DFT results

Q: What does optB88-vdW//rev-vdW-DF2 give for the surface reaction CHCHCCHC(ads) + O(ads) → CCHCCHC(ads) + OH(ads) on Rh(111) (remark: the same calculation in rev-vdW-DF2 missed its lab check)?
A: The activation energy relative to the separately adsorbed reactants is 1.75 eV.

Q: What does HSE06 on r2SCAN geometries give for a Ga atom (bonded to 4 O at 1.82 to 1.84 Å) in amorphous indium gallium zinc oxide with an atomic ratio of In:Ga:Zn = 1:3:2 (quenched sample no. 5, free of defects) (remark: such values missed their lab check; a learned potential made the glass)?
A: The gallium-71 quadrupolar coupling C_Q is 6.4 MHz.

Task: estimate the r2SCAN+rVV10 result for WOCl4/hydroxylated anatase TiO2(001), terminal OH density 4.7 nm⁻² (coverage 0.78 × 10¹⁴ cm⁻², molecular state) (remark: the real surface's reconstruction is left out).
Answer: d_min(O_ads-Ti_surf) 2.48 Å, d_min(Cl_ads-Ti_surf) 2.48 Å, d_min(W_ads-O_surf) 1.93 Å, minimum H-bond length, surface O-H···Cl (H···acceptor distance) 2.43 Å, maximum adsorption-induced W–Cl bond length change 0.314 Å and maximum adsorption-induced W–O bond length change 0.049 Å

Q: What does ωB97X-D3(BJ) give for the gas-phase abstraction Ru(cymene)(chd) + H → Ru(cyclo[C(C(CH3)2)CHCHC(CH3)CHCH])(chd) + H2 (chd: 1,3-cyclohexadiene, cymene: p-cymene)?
A: The Ru Hirshfeld charge (first product) is 0.33 e, the r(H-H) for the newly formed bond in product 2 is 0.76 Å and the second-product Mayer bond order for the new H-H bond is 1.00.